Computed values

At the DD-r²SCAN level, the Sc–Sc complex (ScHf–ScHf) in HZO (HfZrO4) in Pc (atomically ordered alloy, global-minimum geometry for each charge state q) (remark: the pair may not be bound; not checked against measurements) shows a ΔV_rel (q = -2, EF = EV) of 2.4 Å^3, a charge-state -2 relaxation volume, Fermi level pinned to the conduction band edge of -1.9 Å^3, a strain derivative of the defect formation energy, dE_f/dε, for biaxial tension in the (001) plane, q = -2, EF at the VBM of -18 meV/% and a formation energy change per unit tensile strain under [100] uniaxial stress, q = -2, EF at the valence band maximum of 42 meV/%.

At the r²SCAN level, an In atom (bonded to 5 O; to 6 O without the defect; 2.79 Å from the defect) at an O vacancy (charge 0; the missing O was bonded to 3 In; nearest metals In at 1.5 Å, In at 2.3 Å, In at 2.8 Å, In at 3.8 Å and In at 3.9 Å) in amorphous In-Ga-Zn oxide (In:Ga:Zn = 4:1:1) (remark: such values missed their lab check, which had only other elements; a learned potential made the glass; includes a lasting rearrangement of the glass) shows a ¹¹⁵In quadrupolar coupling constant C_Q of 252 MHz and a ηQ of 0.14.

According to RPBE//rev-vdW-DF2, Al(CH3)2 adsorbed on Al-terminated RuAl(100) precovered with 1.9 tmm per nm² (1.07 nm² cell, tmm: trimethylenemethane) (remark: the same calculation in rev-vdW-DF2 missed its lab check on clean surfaces) has a formation energy w.r.t. Al(s) + CH4(g) + H2(g) of 1.74 eV and an E_ads − E_ads(clean surface), positive if weaker of 0.29 eV.

At the PBEsol ΔSCF on r²SCAN geometries level, the Mg–Si complex (MgGa–SiGa) in alpha-gallium nitride (charge 0, atom: N with 1 Si at 1.74 Å, 2 Ga at 1.97 to 1.98 Å and 1 Mg at 2.09 Å, 1.7 Å from the defect) (remark: such values missed their lab check) shows an EB(N 1s) − EB(N 1s, perfect crystal) of -0.07 eV.